Computed values

| formula | symmetry | method | n(La 5d) per atom summed over filled states | E_F-referenced center of mass of the occupied La 5d partial DOS [eV] | n(La 4f) per atom summed over filled states | E_F-referenced center of mass of the occupied La 4f partial DOS [eV] | n(Y 4d) per atom summed over filled states | E_F-referenced center of mass of the occupied Y 4d partial DOS [eV] |
|---|---|---|---|---|---|---|---|---|
| LaY3Ni2 | C2/m | r²SCAN | 2.5 | -1.62 | 0.2 | -1.43 | 2.0 | -1.36 |